DFT results

CuSn$_4$ [Ccce] / r²SCAN+SOC / density of electronic states g(E) within roughly 0.2 eV on either side of the Fermi level 0.392 states/eV per atom
Bi$_4$SeS$_3$I$_4$ [Pm] / r2SCAN / mean interatomic distance between sulfur and its 3 nearest neighbouring atoms 2.709 Å / mean interatomic distance between selenium and its 3 nearest neighbouring atoms 2.815 Å
InAlAsBi [Pm] / r2SCAN / unit-cell edge length a 6.239 Å / lattice parameter b 4.382 Å / unit-cell edge length c 8.796 Å
P2-type sodium cobalt oxide, (11$\bar{2}$0) surface, 4.4 Å film / PBE / work function Φ 3.33 eV
ruthenium metal, (10-10) film, about 9 Å thick, with Co for the outermost Ru / PBE / ⟨d$_{NN}$⟩ 2.580 Å / vertical height h between the lowest and highest atoms 7.370 Å / substituent–host nearest-neighbor distance in the film 2.532 Å
MgCdO2 [P4/mmm] / PBE (remark: doubtful: it includes the strain energy of another functional's geometry) / E$_{mix}$ (ref. MgO and CdO, both Fm$\bar{3}$m) 131.0 meV per atom
ZrTiO4 [P21212], (010) surface, 7.7 Å film / PET-MAD-S 1.6 (machine-learned potential) / surface energy σ 1.43 J/m^2
ScNbS$_2$Se$_2$ [P3m1], As$_\text{Se}$ defect (next to 3 Nb), 1 in 8 / PBE+D3(BJ) / unit-cell edge length a 3.497 Å / unit-cell edge length c 11.44 Å / average distance from the impurity site to the 3 nearest atoms 2.625 Å / per-atom volume change ΔV/V$_0$ -0.528 %